First-principles data

Task: estimate the r2SCAN molecular dynamics result for one impact of a neutral 15 eV Ar atom on clean Ge(100) surface with the p(2×2) buckled-dimer reconstruction (incidence 0° from the normal, target 0.1 Å from the centre of the widest open gap between the top atoms, straight path 1.88 Å from Ge located 1.6 Å below the top and 0.26 Å from Ge located 3.0 Å below the top, T_slab = 0 K) (remark: one trajectory, not a mean).
Answer: total kinetic energy of the atoms remaining at the end of the 574 fs trajectory 3.20 eV, net potential energy gained by the end of the 574 fs simulation 5.56 eV and cumulative energy removed by heat-bath damping at the end of the run (t = 574 fs) 3.19 eV

Q: What does r2SCAN molecular dynamics give for one impact of a neutral 50 eV Xe atom on clean Si(100) surface with the p(2×2) buckled-dimer reconstruction (incidence: normal, impact parameters: 1.79 Å (first-layer Si) and 0.84 Å (Si, 1.4 Å deep), slab temperature: 0 K, depth origin: topmost host atom, positive downward) (remark: one trajectory, not a mean)?
A: The kinetic energy carried by the projectile 48.9 fs into the trajectory is 31.74 eV, the kinetic energy carried by the projectile 175 fs into the trajectory is 3.12 eV, the kinetic energy carried by the projectile 457 fs into the trajectory is 1.14 eV, the kinetic energy carried by the projectile 751 fs into the trajectory is 0.92 eV and the kinetic energy carried by the projectile 1045 fs into the trajectory is 1.32 eV.